Calculated properties

formula & system & theory & remark & result \\
\hline
the reaction CHCHCHCO* → CHCHCHC* + O* on Cu(111) & - & RPBE//rev-vdW-DF2 & not checked against measurements & reaction energy for separately adsorbed reactants and products 0.77 eV \\
HN(CH3)2(ads) → N(CH3)2(ads) + H(ads) on Si-terminated Mo5Si3(110) & - & rev-vdW-DF2 & not checked against measurements & reaction energy for separately adsorbed reactants and products -0.77 eV \\
amorphous Si36N22C28H54 (SiCN:H, [H] = 39 at.%) & reaction Si-H + CH3OH → Si-OCH3 + H2 of one molecule with one Si-H bond, at one 1.49 Å bond picked as typical, with the attacked Si bonded to 1 H, 2 N and 1 C, and the leaving H to 1 Si & r²SCAN+rVV10 & this method missed its lab check on reaction energies; the glass is a bond-switching model & E_products − E_reactants (free molecule and empty glass as reactants, byproduct removed to the gas phase) -1.03 eV \\
a-Al2O3 (7.2 OH/nm²) & reaction MoCl5 → MoCl4* + Cl* at a full inhibitor layer of butylsilane (bound by SiH3(nBu) + H* → SiC4H11* + H2; 2.7 per nm²), less one molecule per cell,, 1.11 nm² cell & r²SCAN+rVV10 & not checked against measurements; in the adsorbed product the ligand only bridges to the surface; one patch of a glass that a learned potential made; the slab has a lower form & reaction energy from the separated reactants to the adsorbed products -1.12 eV \\
otherwise Cl-covered Si(001)-2×1 & reaction GeH2(g) → GeH2* (addition to dangling bonds; the Ge atom bridges the two sites) at the two atoms of one dimer (bare Ge and bare Ge), 2.36 nm² cell & RPBE//r²SCAN+rVV10 & not checked against measurements & reaction energy from separated reactants to product -1.89 eV \\
RhCl* + H* → Rh* + HCl* on RhAl(110) (mixed Al/Rh termination) & - & RPBE//rev-vdW-DF2 & this method puts whole depositions too far uphill & reaction energy for separately adsorbed reactants and products 1.10 eV \\
elementary step SiF3I* + * → SiF3* + I* on C54-TiSi2(111) with Si termination & - & optB88-vdW//rev-vdW-DF2 & not checked against measurements & reaction energy for separately adsorbed reactants and products -0.88 eV \\
a-SiO2 (4.1 OH/nm²) & reaction O-H* + MoO2Cl2 → O-MoO2Cl* + HCl at a full inhibitor layer of butyltrihydroxysilane (bound by Si(nBu)(OH)3 + H* → SiC4H11O2* + H2O; 2.8 per nm²), 1.45 nm² cell & HSE06-D3(BJ)//r²SCAN+rVV10 & not checked against measurements; one patch of a glass that a learned potential made; the separated products may be too high; the slab has a lower form & E(separated products) − E(separated reactants) 0.18 eV \\
the reaction Al(acac)(CH3)2* → Al(acac)(CH3)* + CH3* on Al-terminated RuAl(100) & acac: acetylacetonate & optB88-vdW//rev-vdW-DF2 & this method puts whole depositions too far uphill & reaction energy for separately adsorbed reactants and products 0.01 eV \\
the reaction C2H2* → 2 CH* on Rh(111) precovered with 15.9 Si per nm² & 1.01 nm² cell & rev-vdW-DF2 & not checked against measurements & reaction energy for separately adsorbed reactants and products -0.41 eV \\
the reaction Ti(CH3)Cl2* + AlH3Cl* → TiH(CH3)Cl2* + AlH2Cl* on Al-terminated Al3Ti(110) & - & RPBE//rev-vdW-DF2 & this method puts whole depositions too far uphill & reaction energy for separately adsorbed reactants and products -0.53 eV \\
pristine W(110) & reaction Mo(CO)6 → Mo(CO)6* (between the inhibitors) at a full inhibitor layer of 2,2,6,6-tetramethyl-3,5-heptanedione (enol) (bound by Hthd → C11H19O2* + ½ H2; 1.3 per nm²), 1.48 nm² cell & optB88-vdW//r²SCAN+rVV10 & not checked against measurements & reaction energy from the separated reactants to the adsorbed products -2.90 eV \\
reaction Ta(N(CH3)2)2* + H* → Ta(N(CH3)2)* + HN(CH3)2* on N-terminated ε-TaN(10-11) & - & optB88-vdW//rev-vdW-DF2 & this method puts whole depositions too far uphill & reaction energy for separately adsorbed reactants and products 1.03 eV \\
Langmuir–Hinshelwood step N(CH3)2* + N2H4* → HN(CH3)2* + NH2NH* on Mo(110) & - & rev-vdW-DF2 & not checked against measurements & reaction energy for separately adsorbed reactants and products -0.50 eV \\
native copper oxide modeled as Cu2O(100) with 5.6 bridging OH nm⁻² & reaction RuCp2 → C10H9Ru* + H* (by C-H scission; RuCp2 = bis(cyclopentadienyl)ruthenium), 1.43 nm² cell & optB88-vdW//r²SCAN+rVV10 & not checked against measurements & E(adsorbed products) − E(separated reactants), with the surface annealed -0.80 eV \\
CH3OH(ads) → CH2OH(ads) + H(ads) on TiN(100) with mixed N/Ti termination & - & optB88-vdW//rev-vdW-DF2 & not checked against measurements & reaction energy for separately adsorbed reactants and products 0.90 eV \\